## HfSi5N8 in I-4, tetragonal
DFT (PBEsol) results
E_form: -1.14 eV per atom

## ordered InAs0.5Sb0.5 in P3m1, trigonal
DFT (PBE) results
remark: doubtful: it includes the strain energy of another functional's geometry
E_form: -0.15 eV per atom

## SnPBr in P3m1, trigonal
r2SCAN+D3(BJ) results
E_form: -0.28 eV per atom

## PbSnF2I2 in P4mm
PET-MAD-S 1.6 (machine-learned potential) results
E_form: -1.63 eV per atom

## InGa3Se4 in P3m1
PBE+D3 results
remark: doubtful: it includes the strain energy of another functional's geometry
E_form: -0.58 eV per atom

## K2LiCoP2 in Ibam
DFT (PBE) results
E_form: -0.40 eV per atom

## LaScTa2Se8 in Cm, monoclinic
DFT (r2SCAN) results
E_form: -1.19 eV per atom

## hexagonal TiB2
DFT (r2SCAN) results
E_form: -1.10 eV per atom
experiment: formation enthalpy = -323.84 kJ/mol (AlB2 type, 298 K)

## PbTaCSn in P3m1
PET-OMat-S (machine-learned potential) results
E_form: 0.71 eV per atom

## TiNbO4 in R-3m, rhombohedral
SCAN results
remark: doubtful: it includes the strain energy of another functional's geometry
E_form: -2.83 eV per atom

## cubic LaAlO3 in Pm-3m, cubic
PBEsol+D3(BJ) results
remark: doubtful: it includes the strain energy of another functional's geometry
E_form: -3.47 eV per atom
experiment: LaAlO3 (perovskite, R-3c): formation enthalpy = -1801.6 kJ/mol (298 K)

## AuIn in P3m1, trigonal
PET-OMAD-S (machine-learned potential) results
remark: doubtful: it relaxed to a cell whose proportions differ from the given one's by over 8%
E_form: -0.04 eV per atom
experiment: AuIn (phase not stated): formation enthalpy = -10.8 kcal/mol (298.15 K)